{"compound": "Zr3AgZn2", "space_group": "P4/mmm", "system": "Hf substituting for Zr (13-fold site), 1 in 12", "method": "DFT (r2SCAN)", "DOS near EF (about ±0.4 eV) [states/eV per atom]": 0.799}
{"compound": "cubic strontium molybdenum aluminum oxide (Sr₂MoAlO₆)", "space_group": "Fm3̄m", "system": "neutral O self-interstitial, 40 atoms per supercell", "method": "mBEEF", "DOS near EF (about ±0.4 eV) [states/eV per atom]": 0.175, "spin polarisation near the Fermi level [%]": 77.65, "net spin magnetic moment per cell [Bohr magnetons]": 2, "maximum site-projected spin moment [Bohr magnetons]": 0.755}